crystal & space group & system & theory & remark & E$_{f}$ − E$_{f}$,min for Mg sites, Al-rich limit bounded by zero native defect formation energy [eV] & E$_{f}$ − E$_{f}$,min for Mg sites, Zr-rich limit bounded by zero native defect formation energy [eV] & E$_{f}$ − E$_{f}$,min for Mg sites at mid-range chemical potentials [eV] \\
\hline
Al3Zr & I4/mmm & Mg on Al's site, the 4d Al site, D023 structure & r²SCAN & not checked against measurements & 1.16 & 0.00 & 0.00 \\